Computed values

Compound; Space group; System; Theory; Distance from the Mo atom to its nearest neighbour, S (charge -2) [Å]; Displacement of the Mo atom from the lattice site (charge -2) [Å]
ordered GeSe0.75S0.25; #2; Mo_Ge, ordered alloy, 2i site coordinated by 1 S and 2 Se, mean distance 2.53 Å; DD-RSH-CAM; 2.49; 0.85